Task: estimate the r2SCAN+rVV10 result for a film of CsCl(100) [Pm3̄m] on GaAs(100) [F4̄3m], coincidence cell 2.
Answer: minimum interfacial distance 2.57 Å and interfacial dipole -0.721 eV

Q: What does r²SCAN give for Mn5Si3-type Zr₅Si₃?
A: The bulk modulus K is 133 GPa.